* ordered Al0.5In0.5Sb (space group P-4m2): HSEsol (remark: doubtful: it includes the strain energy of another functional's geometry) enthalpy of mixing ΔH_mix from the F-43m end members InSb and AlSb 5.770 meV/atom
* AlIn3Sb4 (space group P-43m): DFT-PBE enthalpy of mixing ΔH_mix from the F-43m end members InSb and AlSb 8.329 meV/atom